Computed values

According to r²SCAN, YThCo₃ (Immm, orthorhombic) has an atomic volume of 20.2 Å^3/atom.

According to r²SCAN+U, CaZn₃Fe₈O₁₆ (I4̄2d, tetragonal) has a magnetic moment of 0.00 μB per atom.